Simulation summary

Cu(111) covered by NdSe(100) / r²SCAN+rVV10 / work of separation 1.78 J m⁻² / minimum atom–atom distance between film and substrate 2.71 angstrom / contact potential difference (CPD) -2.45 eV
GdSi2–Si(100) interface / r²SCAN with HSE06 band edges (remark: 4f levels left out) / n-type Schottky barrier height 0.431 eV / p-type Schottky barrier height 0.688 eV; vs experimental value: GdSi2 on Si: Schottky barrier for electrons 0.37 eV (n-type Si, not corrected for image force, I-V), Schottky barrier for holes 0.67 eV (single crystal, film, (100) face, epitaxial orthorhombic GdSi2)